With HSE06 hybrid DFT, we obtain for trigonal C4H8CdF4MoN2O4 (P3221, trigonal) a calculated min. direct gap of 4.44 eV and a calculated band gap in the presence of spin-orbit coupling of 4.42 eV. Calculations on p-dichlorobenzene (C6H4Cl2) (P21/c, monoclinic) with HSE06 hybrid DFT yield a calculated min. direct gap of 5.04 eV and a calculated band gap in the presence of spin-orbit coupling of 4.90 eV. Calculations on rhombohedral InTi2(PO4)3 (R-3c, rhombohedral) with r²SCAN+U yield a calculated min. direct gap of 2.22 eV. Calculations on orthorhombic FeGeF4 (Pmn21, orthorhombic) with HSE06 hybrid DFT yield a calculated min. direct gap of 4.25 eV. Calculations on triclinic Cs2RbIF6 (P-1, triclinic) with HSE06 hybrid DFT yield a calculated min. direct gap of 5.00 eV, a calculated band gap in the presence of spin-orbit coupling of 4.76 eV and a calculated minimum direct band gap with spin-orbit coupling of 4.91 eV. With HSE06 hybrid DFT, we obtain for rhombohedral BaSr4H10 (R-3m, rhombohedral) a calculated min. direct gap of 3.33 eV and a calculated band gap in the presence of spin-orbit coupling of 1.78 eV. With r2SCAN meta-GGA, we obtain for trigonal AgMoSbO6 (P-31c, trigonal) a calculated min. direct gap of 0.69 eV and a calculated band gap in the presence of spin-orbit coupling of 0.41 eV. Calculations on orthorhombic K3Ni(CO3)(PO4) (Pmmn, orthorhombic) with HSE06 hybrid DFT yield a calculated min. direct gap of 5.63 eV.